transition-state theory on r²SCAN+rVV10 gives the reaction Co(CO)3(NO) → O* + C3CoNO3* at a full inhibitor layer of butanethiol (bound by BuSH → C4H9S* + ½ H2; 5.6 per nm²) on bare TiN(100) (1.78 nm² cell, gas at 10 Pa) (remark: not checked against measurements; a higher saddle may lie on the way; an unconfirmed saddle; its electronic state is in doubt; the inhibitors move aside, over an unknown barrier; the reference layer relaxed to a lower form; with estimated vibrations) a lg(r<sub>net</sub> / s⁻¹) per site, competing pathways excluded, T = 150 °C of -26.4, a lg(r<sub>net</sub> / s⁻¹) per site, competing pathways excluded, T = 250 °C of -21.8 and a lg(r<sub>net</sub> / s⁻¹) per site, competing pathways excluded, T = 350 °C of -18.8.
optB88-vdW//r²SCAN+rVV10 predicts that the reaction O-H* + RuCpEt(CO)2 → O-Ru(C5H5)(CO)2* + C2H6 (RuCpEt(CO)2 = dicarbonyl(cyclopentadienyl)(ethyl)ruthenium) on (0001) surface of wurtzite CoO bearing 5.7 bridging OH groups per square nanometre, representing cobalt native oxide (1.40 nm² cell) (remark: r2SCAN+rVV10 missed its lab check on barriers; this method nearly closes the oxide's gap) has an activation barrier from the adsorbed state of 1.58 eV and an E<sub>TS</sub> − E(separated reactants) of 0.78 eV.